Computed values

GaSb (F-43m), recoiling Sb atom, bonded to 4 Ga, 144-atom cell at 0 K, kicked along [0.17 -1 0.01], 48° from pointing at a bonded neighbour, on a line that passes 1.8 Å from the Ga atom 4.8 Å ahead, one trajectory after a recoil of 15.7 eV by r2SCAN molecular dynamics => displacement of the primary knock-on atom from its lattice site at 862.52 fs 2.32 Å, displacement of the primary knock-on atom from its lattice site at 1289.81 fs 2.28 Å
indium gallium arsenide InGaAs2, As primary knock-on atom (PKA), CuAu-ordered zinc blende structure, bonded to 2 Ga and 2 In, 144-atom cell at 0 K, kicked along [-1 0.89 0.53], 12° from pointing at a bonded neighbour, on a line that passes 0.5 Å from the Ga atom 2.4 Å ahead, one trajectory after a recoil of 10.9 eV by r2SCAN molecular dynamics => displacement of the primary knock-on atom from its lattice site at 60.41 fs 1.06 Å, displacement of the primary knock-on atom from its lattice site at 92.69 fs 1.06 Å, displacement of the primary knock-on atom from its lattice site at 140.48 fs 0.76 Å, displacement of the primary knock-on atom from its lattice site at 199.79 fs 0.65 Å, displacement of the primary knock-on atom from its lattice site at 304.79 fs 0.17 Å, displacement of the primary knock-on atom from its lattice site at 454.79 fs 0.60 Å
SiC (carborundum) (P63mc), C primary knock-on atom (PKA), 4H polytype, on one of the polytype's inequivalent sites, bonded to 4 Si, 192-atom cell at 0 K, kicked along [-1 0.52 0.48 0.73], 45° from pointing at a bonded neighbour, on a line that passes 0.9 Å from the Si atom 4.3 Å ahead, one trajectory after a recoil of 27.1 eV by r2SCAN molecular dynamics => displacement of the primary knock-on atom from its lattice site at 23.77 fs 3.17 Å, displacement of the primary knock-on atom from its lattice site at 35.57 fs 3.76 Å, displacement of the primary knock-on atom from its lattice site at 53.82 fs 4.31 Å, displacement of the primary knock-on atom from its lattice site at 81.29 fs 4.20 Å, displacement of the primary knock-on atom from its lattice site at 121.29 fs 4.23 Å, displacement of the primary knock-on atom from its lattice site at 182.94 fs 4.16 Å